crystal	theory	remark	calculated band gap Eg including band-tail states [eV]
amorphous Mg22.1Si19.6O51.8N6.4	hybrid DFT (HSE06)	a learned potential made the glass	4.507
amorphous Si19.3Al14.8Y3O58.6N4.4	hybrid DFT (HSE06)	a learned potential made the glass	4.705
amorphous Si25.7Y12.7O43.7N17.9	hybrid DFT (HSE06)	a learned potential made the glass	4.470
amorphous Si33.2Sc1.7O57.3N7.8	DFT (r2SCAN)	a learned potential made the glass	4.239
a-Si0.91Ti0.09Ox	hybrid DFT (HSE06)	a learned potential made the glass	5.778
amorphous Si29.6Sc4.4O65.9	hybrid DFT (HSE06)	a learned potential made the glass	5.948
amorphous Si19.7Ta8.2La4.9O67.2	hybrid DFT (HSE06)	a learned potential made the glass	5.396
amorphous Si27.2Sc10O49.6N13.2	hybrid DFT (HSE06)	a learned potential made the glass	4.483
amorphous Si25Sc10.7O60.4N3.9	hybrid DFT (HSE06)	a learned potential made the glass	4.922
amorphous Al17.2Si16.8La2.6O63.4	hybrid DFT (HSE06)	a learned potential made the glass	5.664
amorphous Si58Al24Y18 oxynitride with 6% N	DFT (r2SCAN)	a learned potential made the glass	4.220
amorphous Si22.7Al10.5Mg2.9O64	hybrid DFT (HSE06)	a learned potential made the glass	5.786
amorphous Si20.8La15.1O64.2	hybrid DFT (HSE06)	a learned potential made the glass	5.740
amorphous Al11.1Si11.1Ta7.6Y4.9O65.3	hybrid DFT (HSE06)	a learned potential made the glass	5.212
a-Si0.87Al0.13O1.94	hybrid DFT (HSE06)	a learned potential made the glass	6.171
amorphous La56Si44 oxynitride with 27% N	DFT (r2SCAN)	a learned potential made the glass	3.045